DFT results

Task: estimate the r2SCAN+rVV10 result for H₂S on bare TiN(111) (Ti termination) (molecularly adsorbed at 1.08 per nm²) (remark: the slab's magnetism is unchecked; the slab's magnetism is probably much exaggerated; at best metastable, as a reacted form is lower in r2SCAN+rVV10).
Answer: min. d(S–Ti), adsorbate S to surface Ti 2.45 Å and largest change in d(S–H) from the free to the adsorbed molecule 0.032 Å